Sr2YRh4Sb3 [P-4m2]
functional: optB88-vdW
density of states within about 0.4 eV of the Fermi level: 0.675 states/eV per atom

hexagonal Ti6IrGe2 [P-62m, no. 189], V_Ti^0 (14-fold site), 27-atom cell
functional: r2SCAN+SOC
density of states within about 0.4 eV of the Fermi level: 0.966 states/eV per atom

tetragonal SrRh2SiGe [I4mm, no. 107]
functional: OFR2
density of states within about 0.4 eV of the Fermi level: 0.347 states/eV per atom

NbRuNiAl [I-4m2]
functional: r2SCAN
density of states within about 0.4 eV of the Fermi level: 0.628 states/eV per atom

CaPt3B [P4mm]
functional: mBEEF
remark: doubtful
density of states within about 0.4 eV of the Fermi level: 0.360 states/eV per atom

orthorhombic HfTa2SiGe [Pmc21, no. 26]
functional: SCAN+rVV10
density of states within about 0.4 eV of the Fermi level: 0.281 states/eV per atom
energy of mixing from HfTa2Si2 and HfTa2Ge2 in the P4/mbm structure: -0.257 meV/atom

cubic PtSbS [P213, no. 198], V_Pt^0, 24-atom cell
functional: PBEsol
density of states within about 0.4 eV of the Fermi level: 0.343 states/eV per atom

trigonal MnRh3Ga2 [P-3m1, no. 164]
functional: r2SCAN
density of states within about 0.4 eV of the Fermi level: 0.257 states/eV per atom
spin polarisation near the Fermi level: 25.11 %
largest spin moment on one atom: 3.909 μB

CaAuZnGa2 [Imm2], neutral Au-on-Ga antisite (4-fold site), 25-atom cell
functional: r2SCAN+SOC
density of states within about 0.4 eV of the Fermi level: 0.376 states/eV per atom

tetragonal BeCu2GeSe4 [I-42m, no. 121]
functional: PBEsol
density of states within about 0.4 eV of the Fermi level: 0.185 states/eV per atom

tetragonal Ti2WSi2 [P4/mbm, no. 127]
functional: PBEsol
density of states within about 0.4 eV of the Fermi level: 0.466 states/eV per atom
shear modulus (Hill average): 126.2 GPa
Young's modulus (Hill average): 310.8 GPa
elastic constant C11: 387.3 GPa
elastic constant C13: 117.9 GPa
elastic constant C33: 252.1 GPa

gamma′-Ni3Al [Pm-3m], Au substituting for Ni, 1 in 24
functional: rev-vdW-DF2
density of states within about 0.4 eV of the Fermi level: 0.952 states/eV per atom
spin polarisation near the Fermi level: -21.06 %
net spin moment of the cell: 4.613 μB
largest spin moment on one atom: 0.266 μB

tetragonal WPt6Au [P4/mmm, no. 123], Ga_Au, 1 in 4
functional: r2SCAN
density of states within about 0.4 eV of the Fermi level: 0.614 states/eV per atom

tetragonal Rh2Pt3 [I4/mmm, no. 139], Pt_Rh^0, 45-atom cell
functional: r2SCAN+SOC
density of states within about 0.4 eV of the Fermi level: 1.462 states/eV per atom

Pt5GaP [P4/mmm], neutral Ga-on-Pt antisite (11-fold site), 28-atom cell
functional: r2SCAN
density of states within about 0.4 eV of the Fermi level: 0.314 states/eV per atom

rhombohedral Sc4Ag2ZnGa [R-3m, no. 166]
functional: BEEF-vdW
density of states within about 0.4 eV of the Fermi level: 0.985 states/eV per atom

monoclinic Au5Ag4In3 [Cm, no. 8], V_In^0 (next to 3 Ag, 3 Au and 6 In), 36-atom cell
functional: HSE06
remark: doubtful: a label or description may not fit the structure that was computed
density of states within about 0.4 eV of the Fermi level: 0.236 states/eV per atom

monoclinic TaSn2PtSe8 [Pm, no. 6], V_Se^0 (site 6 of 8), 36-atom cell
functional: r2SCAN+D3(BJ)
density of states within about 0.4 eV of the Fermi level: 0.222 states/eV per atom

BaCuSi [P4/nmm], neutral H interstitial, 24-atom cell
functional: rMS-RPBEl
density of states within about 0.4 eV of the Fermi level: 0.512 states/eV per atom

tetragonal MgNiIn5 [P4/mmm, no. 123], V_Mg^0, 28-atom cell
functional: r2SCAN
density of states within about 0.4 eV of the Fermi level: 0.409 states/eV per atom

orthorhombic Ti4Nb3Pd [Pmmm, no. 47]
functional: r2SCAN+SOC
density of states within about 0.4 eV of the Fermi level: 1.387 states/eV per atom

rhombohedral AgInSe2 (silver indium selenide) [R-3m, no. 166], Sc_Ag, 14.3% Sc
functional: BEEF-vdW
density of states within about 0.4 eV of the Fermi level: 0.158 states/eV per atom

LaCu2Bi2S2O4 [C2/m], I substituting for S, 1 in 8
functional: HISS
density of states within about 0.4 eV of the Fermi level: 0.187 states/eV per atom

cubic Yb3InC [Pm-3m, no. 221], Mg_In, 1 in 8
functional: BEEF-vdW
remark: doubtful
density of states within about 0.4 eV of the Fermi level: 1.270 states/eV per atom

monoclinic MgZr3Ni8 [Cm, no. 8], V_Zr^0 (next to 3 Mg, 12 Ni and 1 Zr), 36-atom cell
functional: TM
density of states within about 0.4 eV of the Fermi level: 0.824 states/eV per atom

HfScZr6Sb4P4 [Cm]
functional: BEEF-vdW
density of states within about 0.4 eV of the Fermi level: 0.407 states/eV per atom

tetragonal Ca2Pt4Zn3Ga [P-4m2, no. 115], V_Zn^0 (4-fold site), 30-atom cell
functional: N12
density of states within about 0.4 eV of the Fermi level: 0.323 states/eV per atom

hexagonal Ta2Nb3CN4 [P-6m2, no. 187], Zr_Nb (site 2 of 2), 1 in 12
functional: PBEsol
density of states within about 0.4 eV of the Fermi level: 0.361 states/eV per atom

La2MnIr3 [R-3m], Pt substituting for Ir, 1 in 12
functional: PBEsol
density of states within about 0.4 eV of the Fermi level: 0.691 states/eV per atom
spin polarisation near the Fermi level: -8.49 %
net spin moment of the cell: 11.11 μB
largest spin moment on one atom: 2.900 μB

monoclinic Ba4In2O [P21/m, no. 11], S_O, 1 in 4
functional: vdW-DF2
density of states within about 0.4 eV of the Fermi level: 0.765 states/eV per atom

tetragonal LaCu2GeSi [I4mm, no. 107]
functional: PBEsol
density of states within about 0.4 eV of the Fermi level: 0.280 states/eV per atom

cubic LiMn3Pt4Sn4 [P-43m, no. 215]
functional: r2SCAN
density of states within about 0.4 eV of the Fermi level: 0.498 states/eV per atom
spin polarisation near the Fermi level: -14.66 %
largest spin moment on one atom: 4.179 μB
energy of mixing from LiPtSn and MnPtSn in the F-43m structure: 1.918 meV/atom